Simulation summary

| Crystal | Space group | System | Method | Remark | Result | expt. |
|---|---|---|---|---|---|---|
| ScGe3 | Cmcm | - | r2SCAN | - | shear modulus 62 GPa; Young's modulus 150 GPa | - |
| Sn15Cu48Ir | Fmm2 | - | r2SCAN | - | shear modulus 43 GPa; Young's modulus 116 GPa | - |
| MoY11F36 | P1 | - | r2SCAN | the magnetic order is undecided | largest atomic moment 1.76 μB; magnetisation 0.06 T; lead of parallel spins over the best other order 0.0 meV per magnetic atom | - |
| Cd2OSe | I-42d | interstitial K | a hydrogen-like model (on r²SCAN's band mass) | a hydrogen-like estimate | defect's donor level, below the conduction-band bottom 0.01 eV; defect's deepest level, from the nearer band edge 0.01 eV | - |
| SnAlO3 | P-31m | - | HSE06 | - | theoretical band gap 3.47 eV | - |
| TbPS4 | I4_1/acd | - | HSE06 | 4f levels left out | theoretical least direct gap 3.24 eV; theoretical band gap with spin-orbit coupling 3.20 eV | - |
| ordered Hf0.75Zr0.25N | P6_3/mmc | - | r2SCAN | - | net moment 0.00 μB per atom | - |
| Zn4SrGe3 | P4/mmm | (112) slab | r2SCAN | - | work function 4.21 eV | - |
| BaSe2S | P2_1 | - | r2SCAN | - | shear modulus 22 GPa; Young's modulus 55 GPa | - |
| Pd5Ca6 | C2/m | - | r2SCAN | - | bulk modulus 41 GPa | - |
| WSi | P213 | (210) surface | r2SCAN | - | surface energy 2.57 J/m² | - |
| CdI2-type HfS2 | - | - | the RPA on parting layers (on PBEsol's orbitals, with r²SCAN+D4's spacing and relaxation) | - | exfoliation energy by the RPA 16.4 meV/Å² | - |
| ScRbS2 | R-3m | - | r2SCAN | - | density 3.32 g/cm³; energy above competing phases -44 meV/atom; cohesive energy 4.67 eV/atom | - |
| Mg2SnS4 | Pnma | - | r2SCAN | - | density 3.22 g/cm³; energy above competing phases 10 meV/atom; cohesive energy 3.78 eV/atom | density = 3.237 g/cm³ (orthorhombic, single crystal, calculated from X-ray cell) |
| Th2CN | R-3m | (10-14) slab | r2SCAN | - | surface energy 1.00 J/m² | - |
| Fe6Ga | C2/m | - | r2SCAN | - | volume 11.9 Å³ per atom | - |